Relaxed structures from a DFT study of Si on P's site at the P core of the 90° Shockley partial in GaP (F-43m)

They can include metastable forms and reference structures, such as a clean host or a free molecule. Learned potentials proposed many of the starting structures, and made any amorphous part.

The defect in the dipole's cell (Ga288P287Si, charge -1), relaxed in r2SCAN:
576
Lattice="18.8726 -18.9398 0.0166 21.1277 18.9398 -0.0294 0 0 15.4207" pbc="T T T"
Ga 21.846 -15.378 0.012
P 15.074 -13.01 0.011
P 21.75 -13.015 0.008
Ga 17.306 -12.22 0.012
P 10.56 -9.854 0.021
P 17.278 -9.854 0.008
Ga 19.509 -9.07 0.006
P 19.545 -6.706 0.006
P 26.164 -6.716 0
Ga 28.382 -5.952 0.016
Ga 8.265 -5.873 0.016
Ga 21.774 -5.915 0.003
P 21.896 -3.55 0.001
P 28.445 -3.587 0.008
P 34.832 -3.647 -0.008
P 8.176 -3.514 0.013
Ga 3.654 -2.753 0.013
Ga 17.498 -2.755 0
P 17.834 -0.407 0
Ga 1.05 0.399 0.016
Ga 7.592 0.392 0.048
P 34.084 2.716 0.006
P 20.341 2.759 -0.005
P 13.815 2.886 -0.008
Ga 16.007 3.606 0
Ga 22.584 3.559 -0.009
Ga 36.304 3.564 -0.009
P 16.076 5.948 0.006
P 22.687 5.921 -0.003
P 29.43 5.872 0.034
Ga 18.281 6.72 -0.002
Ga 24.929 6.702 0
Ga 31.678 6.691 -0.001
P 11.67 9.048 -0.011
P 18.298 9.073 0.002
P 24.958 9.07 -0.002
Ga 13.88 9.808 0.029
Ga 20.507 9.867 -0.006
Ga 27.193 9.867 0.009
P 20.465 12.228 -0.01
P 27.165 12.237 -0.006
Ga 16.047 12.946 -0.005
Ga 22.679 13.021 -0.012
P 22.566 15.381 -0.022
Ga 18.122 16.148 -0.018
P 3.297 -0.399 0.068
Ga 29.419 3.48 0.078
P 13.854 12.15 0.072
Ga 30.674 -2.884 0.206
Ga 13.389 0.587 0.231
P 31.292 -0.592 0.762
Ga 11.164 0.584 1.292
P 33.352 -0.6 1.662
P 11.773 -3.426 1.788
P 10.555 2.83 1.825
P 16.326 -16.169 1.938
Ga 18.542 -15.37 1.941
P 18.43 -13.011 1.936
P 25.043 -12.981 1.913
Ga 13.913 -12.252 1.939
Ga 20.648 -12.223 1.934
P 13.91 -9.864 1.933
P 20.615 -9.863 1.931
P 27.221 -9.86 1.915
Ga 16.155 -9.068 1.937
Ga 22.83 -9.068 1.93
Ga 29.442 -9.137 1.927
P 29.433 -6.803 1.933
P 16.196 -6.695 1.941
P 22.86 -6.71 1.928
P 9.451 -6.627 1.939
Ga 18.444 -5.913 1.935
Ga 25.078 -5.935 1.924
Ga 11.711 -5.812 1.873
P 25.172 -3.573 1.919
P 4.824 -3.527 1.948
P 18.571 -3.549 1.939
Ga 33.755 -2.925 1.937
Ga 27.389 -2.819 1.929
Ga 14.125 -2.696 1.903
Ga 20.819 -2.749 1.925
P 27.706 -0.458 1.857
P 21.138 -0.395 1.91
Ga 23.401 0.404 1.858
Ga 37.763 0.411 1.901
P 4.072 2.764 1.921
P 17.046 2.758 1.926
P 23.7 2.758 1.911
Ga 32.835 3.432 1.931
Ga 25.985 3.519 1.912
Ga 6.243 3.611 1.889
Ga 19.26 3.555 1.926
Ga 12.718 3.67 1.898
P 32.794 5.839 1.919
P 19.364 5.916 1.926
P 26.057 5.897 1.924
P 12.766 5.996 1.925
Ga 8.37 6.742 1.873
Ga 14.982 6.713 1.934
Ga 21.584 6.715 1.925
P 21.615 9.079 1.924
P 28.335 9.072 1.938
Ga 17.19 9.844 1.932
Ga 23.841 9.873 1.924
P 17.15 12.196 1.932
P 23.812 12.24 1.919
Ga 19.346 13.001 1.921
Ga 26.04 13.048 1.923
P 19.235 15.36 1.909
Ga 21.426 16.168 1.906
P 21.113 18.53 1.91
Ga 9.441 -9.023 1.952
Ga 31.63 -6.053 2.038
Ga 7.057 -2.681 1.979
P 14.637 -0.382 1.976
Ga 4.447 0.408 1.979
Ga 16.835 0.395 1.951
Ga 28.312 6.68 1.963
P 14.988 9.055 1.952
P 6.734 -0.327 2.099
P 30.489 2.656 2.06
P 31.588 -3.715 2.166
Ga 29.865 0.358 2.371
P 11.316 -0.348 3.52
Ga 26.606 0.379 3.74
Ga 34.306 0.384 3.72
Ga 26.12 -9.11 3.847
P 12.814 -6.63 3.834
P 28.33 -3.766 3.849
P 21.895 -3.555 3.85
Ga 24.123 -2.767 3.844
Ga 10.757 -2.64 3.768
P 24.394 -0.408 3.819
P 36.604 -0.414 3.767
Ga 1.075 0.404 3.845
P 34.052 2.737 3.838
P 13.746 2.764 3.813
P 7.283 2.889 3.838
Ga 15.954 3.542 3.849
Ga 22.594 3.557 3.841
Ga 36.298 3.552 3.827
Ga 9.481 3.657 3.769
P 22.698 5.925 3.848
P 9.469 5.996 3.795
Ga 11.674 6.745 3.849
Ga 24.94 6.713 3.848
P 24.978 9.09 3.848
P 20.458 12.215 3.848
P 27.219 12.296 3.846
Ga 22.671 13.011 3.844
P 22.553 15.37 3.835
Ga 18.124 16.169 3.829
P 19.651 -16.174 3.867
Ga 21.857 -15.377 3.869
P 15.069 -13.023 3.862
P 21.748 -13.02 3.862
Ga 17.303 -12.229 3.862
Ga 23.952 -12.228 3.855
P 10.56 -9.863 3.873
P 17.279 -9.864 3.86
P 23.911 -9.876 3.856
Ga 19.51 -9.075 3.858
Ga 12.794 -9.024 3.854
P 26.12 -6.771 3.854
P 19.55 -6.713 3.857
Ga 28.341 -6.087 3.861
Ga 15.081 -5.872 3.865
Ga 21.776 -5.916 3.854
Ga 8.338 -5.767 3.872
P 34.843 -3.624 3.881
P 15.179 -3.502 3.874
P 8.358 -3.354 3.874
Ga 3.634 -2.763 3.866
Ga 17.471 -2.739 3.864
P 3.301 -0.404 3.865
P 17.826 -0.391 3.914
Ga 13.528 0.386 3.886
Ga 20.08 0.402 3.866
P 27.077 2.714 3.869
P 20.351 2.76 3.85
P 16.049 5.902 3.859
P 29.427 5.86 3.916
Ga 18.26 6.692 3.853
Ga 31.679 6.678 3.855
P 11.667 9.08 3.856
P 18.288 9.05 3.855
Ga 13.887 9.804 3.885
Ga 20.497 9.854 3.852
Ga 27.217 9.908 3.856
P 13.869 12.14 3.925
Ga 16.05 12.959 3.867
Ga 29.405 3.466 3.98
Ga 30.447 -2.921 4.099
Ga 7.728 0.582 4.098
P 29.876 -0.612 4.644
Ga 9.948 0.577 5.163
P 27.802 -0.604 5.513
P 33.424 -0.464 5.691
Ga 37.729 0.4 5.706
P 10.523 2.823 5.68
Ga 12.726 3.575 5.748
Ga 8.375 6.734 5.738
P 21.119 18.541 5.737
P 16.302 -16.176 5.787
Ga 18.527 -15.381 5.791
P 18.421 -13.019 5.792
P 25.042 -12.98 5.795
Ga 13.946 -12.214 5.79
Ga 20.641 -12.231 5.791
P 20.608 -9.869 5.788
P 27.223 -9.861 5.776
P 13.926 -9.84 5.778
Ga 16.169 -9.059 5.786
Ga 22.822 -9.077 5.782
Ga 29.438 -9.117 5.802
Ga 9.441 -9.026 5.799
P 29.431 -6.781 5.81
P 16.208 -6.694 5.78
P 22.848 -6.721 5.784
P 9.45 -6.631 5.797
Ga 25.066 -5.96 5.783
Ga 18.453 -5.914 5.783
Ga 11.707 -5.815 5.78
P 4.801 -3.553 5.786
P 18.582 -3.554 5.779
P 25.136 -3.607 5.782
P 11.759 -3.424 5.778
Ga 27.348 -2.914 5.764
Ga 20.83 -2.753 5.779
Ga 33.73 -2.831 5.79
Ga 7.02 -2.696 5.784
Ga 14.082 -2.676 5.823
P 21.153 -0.401 5.784
Ga 4.294 0.399 5.823
Ga 16.68 0.403 5.833
Ga 23.385 0.414 5.764
P 4.067 2.767 5.784
P 17.026 2.755 5.782
P 23.684 2.768 5.777
Ga 19.253 3.545 5.775
Ga 25.952 3.547 5.775
Ga 32.919 3.539 5.804
Ga 6.246 3.612 5.787
P 12.754 5.93 5.762
P 19.359 5.91 5.78
P 26.047 5.917 5.783
P 32.843 5.91 5.781
Ga 14.965 6.69 5.788
Ga 21.582 6.705 5.776
Ga 28.298 6.707 5.814
P 14.982 9.038 5.807
P 21.613 9.069 5.778
P 28.329 9.089 5.789
Ga 17.187 9.827 5.784
Ga 23.839 9.86 5.776
P 17.156 12.179 5.783
P 23.804 12.225 5.77
Ga 19.346 13.006 5.773
Ga 26.03 13.029 5.769
P 19.234 15.37 5.761
Ga 21.428 16.176 5.761
Ga 31.637 -6.041 5.865
P 6.482 -0.382 5.857
P 14.385 -0.325 5.942
P 30.685 2.702 5.92
P 31.602 -3.699 5.951
Ga 31.283 0.4 6.237
P 9.796 -0.372 7.371
Ga 10.402 -2.664 7.617
P 24.54 -0.407 7.629
Ga 26.851 0.38 7.598
Ga 34.527 0.369 7.58
Ga 9.496 3.627 7.624
P 19.641 -16.176 7.722
Ga 21.846 -15.378 7.723
P 15.073 -13.012 7.721
P 21.75 -13.015 7.718
Ga 17.305 -12.221 7.722
Ga 23.947 -12.19 7.711
P 10.56 -9.852 7.73
P 17.277 -9.855 7.718
P 23.923 -9.84 7.711
Ga 19.509 -9.07 7.716
Ga 26.14 -9.071 7.703
Ga 12.803 -9.046 7.71
P 12.842 -6.669 7.687
P 19.546 -6.706 7.716
P 26.161 -6.718 7.712
Ga 28.379 -5.959 7.733
Ga 8.265 -5.873 7.726
Ga 15.102 -5.898 7.71
Ga 21.775 -5.914 7.713
P 28.439 -3.595 7.729
P 34.831 -3.647 7.704
P 8.176 -3.514 7.723
P 15.228 -3.539 7.705
P 21.899 -3.55 7.71
Ga 3.655 -2.753 7.725
Ga 17.498 -2.755 7.71
Ga 24.132 -2.755 7.707
P 17.833 -0.406 7.709
P 36.736 -0.421 7.663
Ga 1.05 0.399 7.728
Ga 20.064 0.403 7.693
P 27.116 2.733 7.674
P 34.078 2.716 7.716
P 7.335 2.776 7.694
P 20.34 2.759 7.706
P 13.815 2.886 7.702
Ga 16.007 3.606 7.71
Ga 22.583 3.56 7.705
Ga 36.302 3.563 7.699
P 16.076 5.948 7.716
P 22.687 5.922 7.708
P 29.43 5.879 7.735
P 9.464 5.967 7.66
Ga 11.675 6.71 7.688
Ga 18.281 6.72 7.709
Ga 24.929 6.702 7.713
Ga 31.678 6.694 7.71
P 11.67 9.047 7.699
P 18.298 9.073 7.714
P 24.959 9.07 7.709
Ga 13.879 9.809 7.734
Ga 20.507 9.867 7.706
Ga 27.194 9.867 7.72
P 20.465 12.228 7.702
P 27.165 12.237 7.704
Ga 16.046 12.945 7.704
Ga 22.679 13.02 7.699
P 22.567 15.381 7.69
Ga 18.12 16.149 7.691
P 3.297 -0.399 7.779
Ga 7.593 0.392 7.759
Ga 29.421 3.491 7.791
P 13.853 12.151 7.775
Ga 30.659 -2.885 7.943
Ga 13.389 0.587 7.943
P 31.244 -0.585 8.461
Ga 11.165 0.585 9.003
P 33.315 -0.602 9.354
P 11.773 -3.425 9.498
P 10.555 2.83 9.535
P 16.321 -16.17 9.647
P 18.428 -13.012 9.646
P 25.042 -12.983 9.623
Ga 20.646 -12.225 9.645
P 13.912 -9.861 9.643
P 20.614 -9.864 9.641
P 27.219 -9.863 9.626
Ga 16.157 -9.066 9.648
Ga 22.828 -9.069 9.641
Ga 29.44 -9.14 9.638
P 29.43 -6.81 9.647
P 22.858 -6.712 9.639
P 9.451 -6.626 9.649
Ga 18.445 -5.913 9.645
Ga 25.076 -5.935 9.639
Ga 11.712 -5.811 9.584
P 25.173 -3.575 9.633
P 18.572 -3.548 9.648
Ga 33.736 -2.926 9.643
Ga 14.126 -2.696 9.613
Ga 20.821 -2.749 9.635
P 27.727 -0.46 9.573
P 21.14 -0.395 9.614
Ga 23.404 0.403 9.565
Ga 37.749 0.41 9.608
P 4.072 2.763 9.632
P 17.046 2.759 9.637
P 23.704 2.758 9.62
Ga 32.825 3.443 9.639
Ga 25.992 3.517 9.633
Ga 6.242 3.61 9.6
Ga 19.26 3.555 9.637
Ga 12.718 3.67 9.608
P 32.798 5.849 9.629
P 19.364 5.916 9.637
P 26.06 5.895 9.634
P 12.766 5.997 9.635
Ga 8.369 6.739 9.583
Ga 14.982 6.715 9.644
Ga 21.584 6.714 9.637
P 21.616 9.079 9.635
P 28.337 9.07 9.648
Ga 17.188 9.845 9.643
Ga 23.842 9.873 9.635
P 17.148 12.198 9.643
P 23.812 12.239 9.63
Ga 19.344 13.002 9.631
Ga 26.041 13.047 9.634
P 19.232 15.361 9.619
Ga 21.423 16.169 9.615
P 21.103 18.53 9.617
Ga 18.538 -15.371 9.65
Ga 13.914 -12.247 9.65
Ga 9.441 -9.023 9.662
P 16.197 -6.694 9.65
Ga 31.628 -6.059 9.743
P 4.824 -3.527 9.659
Ga 27.391 -2.816 9.659
Ga 7.058 -2.682 9.69
P 14.638 -0.382 9.687
Ga 4.448 0.407 9.69
Ga 16.836 0.395 9.662
P 30.495 2.683 9.747
Ga 28.316 6.676 9.675
P 14.986 9.057 9.659
P 6.734 -0.327 9.81
P 31.581 -3.734 9.881
Ga 29.895 0.384 10.146
P 11.317 -0.348 11.231
Ga 34.282 0.383 11.438
P 12.815 -6.628 11.544
Ga 10.757 -2.64 11.479
P 24.386 -0.41 11.522
P 36.589 -0.413 11.473
Ga 26.605 0.364 11.459
P 34.043 2.739 11.546
P 13.745 2.764 11.524
P 7.283 2.888 11.548
Ga 36.29 3.55 11.536
Ga 9.48 3.657 11.479
P 9.468 5.995 11.505
P 22.551 15.371 11.545
Ga 18.116 16.171 11.537
P 19.648 -16.176 11.576
Ga 21.854 -15.379 11.579
P 15.068 -13.023 11.572
P 21.745 -13.023 11.572
Ga 17.302 -12.23 11.572
Ga 23.949 -12.232 11.565
P 10.561 -9.86 11.583
P 17.279 -9.864 11.57
P 23.906 -9.881 11.566
Ga 19.509 -9.076 11.569
Ga 26.115 -9.116 11.558
Ga 12.795 -9.021 11.564
P 26.112 -6.781 11.565
P 19.548 -6.714 11.567
Ga 28.329 -6.086 11.572
Ga 15.082 -5.871 11.576
Ga 21.773 -5.917 11.565
Ga 8.338 -5.768 11.583
P 28.339 -3.779 11.564
P 21.893 -3.557 11.56
P 34.834 -3.618 11.589
P 15.18 -3.501 11.584
P 8.358 -3.355 11.585
Ga 3.633 -2.763 11.576
Ga 24.12 -2.767 11.556
Ga 17.473 -2.739 11.574
P 3.298 -0.405 11.573
P 17.829 -0.391 11.623
Ga 1.07 0.403 11.552
Ga 13.528 0.387 11.596
Ga 20.085 0.402 11.575
P 27.089 2.705 11.579
P 20.353 2.76 11.56
Ga 15.954 3.543 11.559
Ga 22.597 3.554 11.552
P 16.048 5.904 11.569
P 22.7 5.923 11.558
P 29.43 5.86 11.627
Ga 11.673 6.745 11.56
Ga 18.26 6.693 11.564
Ga 24.942 6.712 11.559
Ga 31.68 6.682 11.566
P 11.666 9.079 11.567
P 18.286 9.051 11.566
P 24.979 9.089 11.559
Ga 13.886 9.804 11.595
Ga 20.496 9.854 11.563
Ga 27.219 9.904 11.567
P 13.867 12.136 11.634
P 20.456 12.216 11.558
P 27.22 12.294 11.557
Ga 16.043 12.965 11.576
Ga 22.669 13.011 11.554
Ga 29.425 3.461 11.694
Ga 30.451 -2.875 11.796
Ga 7.728 0.581 11.809
Si 29.891 -0.603 12.364
Ga 9.948 0.577 12.873
P 27.759 -0.601 13.252
P 33.438 -0.457 13.43
Ga 37.725 0.399 13.412
P 10.523 2.823 13.39
Ga 8.374 6.733 13.449
P 21.117 18.541 13.445
P 16.298 -16.177 13.496
Ga 18.524 -15.382 13.501
P 18.419 -13.02 13.503
P 25.041 -12.981 13.506
Ga 13.95 -12.208 13.5
Ga 20.64 -12.233 13.501
P 20.605 -9.872 13.499
P 27.222 -9.863 13.486
P 13.929 -9.835 13.489
Ga 16.171 -9.057 13.496
Ga 22.819 -9.08 13.492
Ga 29.436 -9.116 13.513
Ga 9.441 -9.027 13.51
P 29.432 -6.782 13.518
P 16.209 -6.692 13.491
P 22.843 -6.726 13.495
P 9.45 -6.631 13.508
Ga 25.059 -5.964 13.492
Ga 18.454 -5.913 13.494
Ga 11.708 -5.815 13.49
P 4.801 -3.553 13.495
P 18.582 -3.553 13.49
P 25.13 -3.617 13.492
P 11.76 -3.424 13.489
Ga 27.337 -2.902 13.461
Ga 20.829 -2.754 13.49
Ga 33.721 -2.824 13.503
Ga 7.019 -2.696 13.494
Ga 14.083 -2.676 13.533
P 21.155 -0.402 13.495
Ga 4.292 0.398 13.531
Ga 16.683 0.403 13.543
Ga 23.388 0.411 13.474
P 4.066 2.767 13.494
P 17.026 2.756 13.492
P 23.689 2.765 13.487
Ga 19.254 3.544 13.485
Ga 25.96 3.543 13.479
Ga 6.245 3.611 13.498
Ga 12.726 3.575 13.458
Ga 32.921 3.551 13.517
P 12.754 5.931 13.473
P 19.36 5.909 13.49
P 26.049 5.914 13.493
P 32.85 5.92 13.491
Ga 14.965 6.692 13.499
Ga 21.583 6.704 13.485
Ga 28.301 6.701 13.526
P 14.98 9.039 13.519
P 21.613 9.069 13.487
P 28.331 9.085 13.502
Ga 17.185 9.829 13.493
Ga 23.839 9.86 13.486
P 17.153 12.181 13.492
P 23.804 12.225 13.48
Ga 19.343 13.007 13.483
Ga 26.03 13.028 13.479
P 19.231 15.37 13.468
Ga 21.425 16.176 13.47
Ga 31.641 -6.045 13.58
P 31.603 -3.718 13.644
P 6.481 -0.382 13.566
P 30.704 2.719 13.647
P 14.387 -0.325 13.652
Ga 31.275 0.394 13.961
P 9.795 -0.372 15.081
Ga 10.402 -2.665 15.327
Ga 26.837 0.37 15.268
Ga 34.552 0.373 15.296
Ga 9.496 3.627 15.334
P 19.64 -16.176 15.431
Ga 23.947 -12.189 15.421
P 23.924 -9.839 15.421
Ga 26.141 -9.069 15.412
Ga 12.802 -9.047 15.42
P 12.842 -6.67 15.398
Ga 15.102 -5.898 15.421
P 15.228 -3.539 15.416
Ga 24.127 -2.754 15.411
P 24.529 -0.406 15.354
P 36.755 -0.422 15.381
Ga 20.066 0.402 15.404
P 27.113 2.726 15.386
P 7.335 2.776 15.404
P 9.464 5.968 15.37
Ga 11.675 6.711 15.399
